Calculated properties

Q: What does HSE12s give for the (10-10) surface of ZrCu2Sn in P63/mmc (7.4 Å film) (remark: doubtful: it includes the strain energy of another functional's geometry)?
A: The surface energy per unit area is 1.73 J/m².

Task: estimate the r2SCAN result for Ru2Co3Ni5 in P3m1 (remark: doubtful: it includes the strain energy of another functional's geometry).
Answer: formation energy per atom 0.12 eV/atom

Task: estimate the HSE06 result for the point defect Pt_Sc in C3Sc4 in I-43d (1 out of 16).
Answer: theoretical largest eigenvalue gap in the neighborhood of the Fermi level 0.495 eV and theoretical highest occupied to lowest unoccupied eigenvalue gap 0.000 eV

Task: estimate the r2SCAN result for a thin (110)-oriented layer of Cl6Cs2MnTl (roughly 8 angstroms thick, using the ordered phase's crystallographic axes, outermost chlorine atoms replaced by iodine).
Answer: magnetization M 0.43 Bohr magnetons per atom

Task: estimate the r2SCAN+SOC result for a (010)-oriented surface of InScZr4 in Cmmm (7.1-Å-thick slab) (remark: doubtful: it includes the strain energy of another functional's geometry).
Answer: surface energy per unit area 2.00 J/m²

Task: estimate the HSE06 result for MnTaTi2 in P4/mmm.
Answer: DOS within ~0.2 eV of EF 0.568 states/eV per atom and ⟨vF⟩ 4.325 10⁵ m/s

Task: estimate the r2SCAN result for Mn substituting for Si in Cu2CdSiS4 in Pmn21 (1 in 4).
Answer: a 7.623 Å, unit cell dimension b 6.460 Å, cell parameter along the c axis 6.278 Å, mean dopant–neighbour distance over the 4 closest atoms 2.281 Å and relative change in mean atomic volume 1.115 %

Task: estimate the HISS result for a (11-20)-oriented surface of CoF6MgSn in P312 (5.3-Å-thick slab).
Answer: EA 2.08 eV

Task: estimate the r2SCAN result for the point defect v_Sb^{×} (8-fold site) in Sb2SrZn in P4/nmm (32-atom supercell, referenced to the pure elements) (remark: doubtful).
Answer: formation energy E_f 1.25 eV

Q: What does LDA give for a (10-10)-oriented surface of B6Nb2Sc in P6/mmm (13.9-Å-thick slab) (remark: doubtful: it includes the strain energy of another functional's geometry)?
A: The surface energy per unit area is 4.20 J/m².

Q: What does r2SCAN give for Hg substituting for Zn (site 2 of 5) in Cd2Zn5Te7 in P1 (1 in 10)?
A: The theoretical largest eigenvalue gap in the neighborhood of the Fermi level is 1.299 eV and the theoretical highest occupied to lowest unoccupied eigenvalue gap is 1.299 eV.

Task: estimate the rMS-RPBEl result for the point defect Co_Cr in AlCr4W in F-43m (1 out of 16).
Answer: DOS within ~0.4 eV of EF 0.773 states/eV per atom

Q: What does r2SCAN give for the point defect Ga_B^{×} in BGaLaNi3 in P-31m (36-atom simulation cell)?
A: The average outward relaxation of the first-neighbor shell around the defect is 0.239 Å and the greatest distance moved by any host atom is 0.242 Å.

Task: estimate the BEEF-vdW result for In substituting for Cu in SrCu3O4 in Pm-3n (1 in 12).
Answer: substitution energy E_sub -1.28 eV

Q: What does SOGGA11 give for GaGeNSr2 in P21/m?
A: The bulk elastic modulus is 41 GPa.

Task: estimate the HISS result for a (010)-oriented surface of LiC2HO2 in P-1 (9.4-Å-thick slab).
Answer: valence band maximum below the vacuum level 7.77 eV